DFT results

PBEsol+U predicts that Gd3GaO (Pm-3m) (remark: not the ground state) has a D(E) averaged from about 0.2 eV below to about 0.2 eV above EF of 0.508 states/eV per atom, a spin polarisation near the Fermi level of 29.75 % and a maximum local spin moment of 6.989 Bohr magnetons.
LDA gives TiIrGeSi (Cmmm) a D(E) averaged from about 0.2 eV below to about 0.2 eV above EF of 0.704 states/eV per atom.
PBEsol predicts that half-Heusler MgCuSb (with the lattice vectors of MgRhSb) has a D(E) averaged from about 0.2 eV below to about 0.2 eV above EF of 0.145 states/eV per atom.
r2SCAN+SOC gives LuTaGe4 (Amm2) a D(E) averaged from about 0.2 eV below to about 0.2 eV above EF of 0.241 states/eV per atom.
LDA gives TaTi3Au2 (Amm2) a D(E) averaged from about 0.2 eV below to about 0.2 eV above EF of 1.006 states/eV per atom.
r2SCAN+SOC gives A15 V3Ir (+3% axial strain along [001] at fixed cross-section) a D(E) averaged from about 0.2 eV below to about 0.2 eV above EF of 0.547 states/eV per atom, a strain energy of 17.12 meV/atom and a uniaxial stress (tension positive) of 13.11 GPa.
rev-vdW-DF2 gives Y3PdAg2 (P4/mmm) (at 0.5 GPa) a D(E) averaged from about 0.2 eV below to about 0.2 eV above EF of 0.728 states/eV per atom.
MS-PBEl predicts that VFeF6 (R-3) (+1% biaxial strain parallel to (0001)) has a D(E) averaged from about 0.2 eV below to about 0.2 eV above EF of 0.619 states/eV per atom, a spin polarisation near the Fermi level of -100 % and a maximum local spin moment of 4.074 Bohr magnetons.
rSCAN gives MgScAg2 (Fm-3m) a D(E) averaged from about 0.2 eV below to about 0.2 eV above EF of 0.633 states/eV per atom and an average Fermi velocity of 5.551 10⁵ m/s.
AM05 gives WPd4 (I4/m) a D(E) averaged from about 0.2 eV below to about 0.2 eV above EF of 0.755 states/eV per atom.
SCAN gives LaRuIn5 (P4/mmm) a D(E) averaged from about 0.2 eV below to about 0.2 eV above EF of 0.391 states/eV per atom.
PBEsol predicts that Cu7Ge (Fm-3m) (+0.75% shear strain between [110] and [001]) has a D(E) averaged from about 0.2 eV below to about 0.2 eV above EF of 0.277 states/eV per atom, a strain energy of 0.189 meV/atom and a shearing stress (τ) of 0.679 GPa.